Simulation summary

Rb$_2$ZrBr$_6$ (Fm-3m) was studied in RS-DDH, where its calculated energy band gap equals 5.02 eV.